Computed values

1. Ti3GeO in Cmcm: isotropic Eliashberg theory in r2SCAN Tc (isotropic Migdal–Eliashberg) 0.8 K
2. In5P3S3 in Pmm2: derived from AMSET without the carriers' screening of phonons (r2SCAN's bands fitted to HSE06's, with spin-orbit coupling), and from the phonons' Boltzmann equation (r2SCAN) n-type zT_max at 900 K with κ_lat extrapolated from 300 K 0.214
3. Mg2RuSi2 in C2/m, (20-1) surface: r2SCAN meta-GGA work function 3.51 eV
4. molybdenum trioxide in Pbcn: PBEsol, of the electrons alone, at long wavelengths refr. index 2.488, linear birefringence 0.576 [experiment: MoO3 (Pnma): refractive index 2.3]
5. Cu2MnSiS4 in Pmn21: r2SCAN meta-GGA elastic shear modulus 30 GPa, tensile modulus 81 GPa
6. Rb2LaCl5 in Pnma: r2SCAN meta-GGA lattice contribution to the thermal conductivity at 300 K, maximized over direction (Boltzmann equation, r2SCAN functional) 0.71 W/(m·K)
7. Zr4Ru in I4/m, (3 1 0) surface: r2SCAN meta-GGA work function 4.19 eV
8. Si2BP in I-42d: r2SCAN meta-GGA a-axis lattice thermal conductivity at 300 K (r2SCAN, phonon BTE) 161.36 W/(m·K), lattice thermal conductivity along the b axis at 300 K (BTE, r2SCAN) 161.36 W/(m·K), lattice contribution to the c-axis thermal conductivity at 300 K from Boltzmann transport theory at the r2SCAN level 164.96 W/(m·K), mean free path above which phonons carry half of the heat at 300 K (Boltzmann transport, r²SCAN) 462.3 nm, isotopically pure average lattice thermal conductivity at 300 K (r2SCAN, BTE) 173.27 W/(m·K), r2SCAN BTE 4ph share of heat-carrying phonon scattering at T = 300 K 4.0 %